First-principles data

r2SCAN meta-GGA run on ordered Sn0.4Si0.5Ge0.1 (space group Imm2) finished: E_f = 0.1 eV atom⁻¹
DFT (PBEsol) run on SrK2O2 (space group P-3m1) finished: E_f = -1.7 eV atom⁻¹
DFT (PBEsol) run on ZnRu3V2 (space group P4/mmm) finished: E_f = -0.3 eV atom⁻¹
PET-OMat-S (machine-learned potential) run on Nb2Ag (space group I4/mcm) finished: E_f = 0.5 eV atom⁻¹